First-principles data

* LaMgAu2Zn2 in P-3m1: DFT (r2SCAN) shear modulus 15.5 GPa, Young's modulus 43.9 GPa, Poisson ratio 0.41, density 9.30 g/cm³, hydrostatic bulk modulus 82.1 GPa, universal anisotropy index 6.7
* H1 Mo1 Na1 O5 Zn1 in Pnma: DFT (r2SCAN) density 3.99 g/cm³ [measured: density = 3.965 g/cm³ (single crystal, calculated from lattice parameters, X-ray)]
* BaYF₅ (barium yttrium fluoride) in P4/mmm: DFT (r2SCAN) bulk modulus 95 GPa
* H2 Mg1 O10 P2 V2 in P1̄: r2SCAN+U nearest neighbours (H–O) 0.98 Å, nearest neighbours (P–O) 1.52 Å, nearest neighbours (V–O) 1.99 Å, nearest neighbours (Mg–O) 2.03 Å
* intermetallic Co₆Ni₅Pt in Immm: DFT (r2SCAN) bulk modulus 223 GPa
* intermetallic LiYbPb in P6̄m2: DFT (r2SCAN) elastic constant (C11) 89.4 GPa, elastic constant (C12) 18.2 GPa, elastic constant (C13) 15.0 GPa, elastic constant (C33) 74.2 GPa, elastic constant (C44) 33.7 GPa
* cubic Rb₃Bi: r2SCAN+rVV10 bulk modulus 12 GPa
* berlinite (aluminum phosphate) in P3₁21: GW (G₀W₀@r2SCAN) computed band gap 9.7 eV [measured: AlPO4 (phase not stated): optical gap = 8.1 eV]
* RbK₄AuP₂ (rubidium potassium gold phosphide) in P6₃/mmc: r2SCAN+rVV10 energy above hull 0.0 meV/atom, cohesive energy 2.41 eV/atom, density 3.21 g/cm³, formation energy with spin-orbit coupling -0.484 eV/atom
* Rb2KGaAs2 in Ibam: r2SCAN+rVV10 distance to the next valence band 0.07 eV
* intermetallic Pd₃Ag in Imm2: DFT (r2SCAN) nearest neighbours (Ag–Ag) 2.77 Å, nearest neighbours (Pd–Pd) 2.77 Å
* intermetallic LaPdGa₂ in Cmmm: DFT (r2SCAN) volume 21 Å³ per atom
* orthorhombic arsenic pentoxide: r2SCAN with spin–orbit coupling valence spin splitting 0.00 meV, conduction spin splitting 0.00 meV
* C16H10Se4 in P21/c: r2SCAN+rVV10 mean Bader basin volume (C) 10.7 Å³, mean Bader basin volume (H) 6.4 Å³, mean Bader basin volume (Se) 30.6 Å³
* intermetallic CoIrGa₂ in Fm3̄m: DFT (r2SCAN) electrons per atom (filled shells, Co 3d) 7.9, band centre from the Fermi level (filled shells, Co 3d) -1.88 eV, electrons per atom (filled shells, Ir 5d) 8.1, band centre from the Fermi level (filled shells, Ir 5d) -3.30 eV, electrons per atom (filled shells, Ga 4s) 1.0, band centre from the Fermi level (filled shells, Ga 4s) -8.14 eV
* C1 Cr2 Ge2 Y2 in C2/m: DFT (r2SCAN) band centre from the Fermi level (filled shells, Ge 4p) -3.02 eV, electrons per atom (filled shells, C 2p) 3.3, band centre from the Fermi level (filled shells, C 2p) -3.38 eV